Ce2PdIn8 [P4/mmm] | r²SCAN | N(E) within ~0.4 eV of EF: 0.638 states/eV per atom | spin polarization P close to the Fermi level: 35.00 % | largest single-site spin moment (m_max): 0.897 μB